Computed values

crystal & space group & theory & result \\
\hline
CuCeKCl6 & C2/c & DFT-HSE06 & calculated Eg^dir 1.31 eV \\
ordered Rb1.5K0.5Po & P-4m2 & r²SCAN+rVV10 & atomic volume 52.4 Å³ per atom \\
FrHgPo & Immm & DFT-HSE06 & calculated Eg^dir 0.37 eV; calculated band gap including spin-orbit coupling 0.00 eV \\
FrRb2Au3Sb2 & R-3m & r²SCAN+rVV10 & distance to the convex hull 0.0 meV/atom; theoretical density 7.61 g/cm^3; formation energy per atom including spin-orbit coupling -0.515 eV/atom \\
CuPt3Y2Ge4 & P-4m2 & DFT-r2SCAN & C11 178 GPa; C12 95.0 GPa; C13 130 GPa; C33 175 GPa; C44 43.9 GPa; C66 33.2 GPa \\
ScYS2Br2 & Pmm2 & r²SCAN+rVV10 & hole effective mass along the b axis 0.52 m0; hole effective mass along a 0.65 m0; c-axis hole effective mass 6.8 m0 \\
Ti2Ra3O7 & I4/mmm & DFT-r2SCAN & titanium electric field gradient (Vzz) -3.48 ×10²¹ V/m²; Ti quadrupolar asymmetry parameter ηQ 0.00; size of the Ti NMR quadrupolar coupling CQ 20.8 MHz; highest Ti NQR frequency 4.45 MHz \\
Ga2MnSc6 & P-62m & DFT-r2SCAN & unscreened Drude plasma frequency ħω_p 2.69 eV; smallest eigenvalue of the unscreened plasma frequency tensor 1.18 eV; lowest plasmon excitation energy 13.85 eV; plasmonic figure of merit −ε′/ε″ at 633 nm 0.01; solar absorptivity of the opaque material 48 %; visible light transmittance of a 10 nm film 36 % \\